Within MVS, the (001) face of PdLaMg2 (#63) (12.4 Å film) is found to have a work function of 3.3 eV.
A thin (010)-oriented layer of CuY2Te (about 11 Å thick (on the ordered crystal's own axes)) was studied in GAM, where its work function equals 4.1 eV.
Within PBEsol, a thin (001)-oriented layer of Ga2Y4N (about 15 Å thick (on the ordered crystal's own axes)) is found to have a work function of 2.9 eV.
Within r²SCAN, the (001) face of AlNi2P (#14) (7.8 Å film) is found to have a work function of 4.7 eV.
The (001) face of arsenopyrite-type RhSb2 (12.0 Å film) was studied in LDA, where its work function equals 4.8 eV.
Within HSE06, the (10-10) face of Al2AgAu2Mg (#164) (11.6 Å film) is found to have a work function of 4.8 eV.
Within r²SCAN, the (110) face of PdY5Te4 (#87) (13.4 Å film) is found to have a work function of 3.3 eV.
The (10-10) face of AlCu3 (#194) (8.9 Å film) was studied in optB86b-vdW (remark: doubtful), where its work function equals 4.6 eV.
In experiments on In (I4/mmm), the work function is 4.2 eV. Within HSE06, the (001) face of In (#213) (4.0 Å film) is found to have a work function of 4.1 eV.
Within HSE12s, the (001) surface of LaNiCu2 (P-1) (6.0 Å film) is found to have a work function of 3.9 eV.
Within PBEsol+D3, the (10-10) face of CaBaF2 (#166) (7.5 Å film) is found to have a work function of 2.5 eV.
Within TM, a thin (110)-oriented layer of MoP (about 8 Å thick, with N for the outermost P) is found to have a work function of 3.9 eV.
The (100) face of NiLaGeN (#129) (3.8 Å film) was studied in LDA, where its work function equals 3.2 eV.
Within LDA, a (11-20) film of SrMgZn2Ge2 (about 9 Å thick (on the ordered crystal's own axes), with Cd for the outermost Zn) (remark: doubtful) is found to have a work function of 3.5 eV.
Within r²SCAN, the (11-20) face of Nb3ZrN4 (#187) (7.5 Å film) is found to have a work function of 3.9 eV.
The (010) face of YAsSe (#62) (5.8 Å film) was studied in mTASK, where its work function equals 4.5 eV.
The (11-20) face of La2Cu2GeSn (#187) (8.8 Å film) was studied in r²SCAN, where its work function equals 3.5 eV.
Within r²SCAN, a thin (100)-oriented layer of Co2IrHf2 (about 10 Å thick (on the ordered crystal's own axes), with Fe for the outermost Co) is found to have a work function of 3.5 eV.
The (11-20) surface of CrWCN (P3m1) (4.2 Å film) was studied in SCAN+rVV10 (remark: doubtful), where its work function equals 4.5 eV.
Within HSE06, the (11-20) face of Mo2VC2 (#166) (10.3 Å film) is found to have a work function of 4.1 eV.
The (110) face of Al3Cu2CoZrHf2 (#38) (7.5 Å film) was studied in HSE06, where its work function equals 3.9 eV.
The (0001) face of Ru3Nb (#194) (8.7 Å film) was studied in rMS-RPBEl, where its work function equals 4.3 eV.
Within PBEsol, the (10-10) face of Mo6Nb (#148) (10.2 Å film) is found to have a work function of 4.4 eV.
The (001) surface of TaNb2Mo3 (Pmma) (9.6 Å film) was studied in r²SCAN, where its work function equals 3.8 eV.
Within rev-vdW-DF2, a sheet of HfNb2Se6 (C2/m) (1 layer) is found to have a work function of 5.3 eV.
A thin (001)-oriented layer of Rh3Zr2Hf (about 15 Å thick (on the ordered crystal's own axes)) was studied in PBEsol, where its work function equals 3.9 eV.
Within r2SCAN+rVV10, the (100) face of V8N (#136) (8.6 Å film) is found to have a work function of 4.9 eV.
The (100) surface of Au6Ag2In (C2/m) (8.7 Å film) was studied in r²SCAN, where its work function equals 4.7 eV.
Within HISS, the (010) face of NiPt3Co4 (#71) (5.6 Å film) (remark: doubtful: the cells may be in different spin or electronic states, so their differences needn't come from the stated change) is found to have a work function of 4.7 eV.
The (110) surface of Mn2RuSn (F-43m) (8.6 Å film) was studied in r²SCAN (remark: doubtful), where its work function equals 4.5 eV.
Within LDA, the (110) surface of MgSc3Ni2 (P4/mmm) (4.4 Å film) is found to have a work function of 3.4 eV.
The (10-10) face of HfScP2 (#166) (5.3 Å film) was studied in PBEsol, where its work function equals 4.2 eV.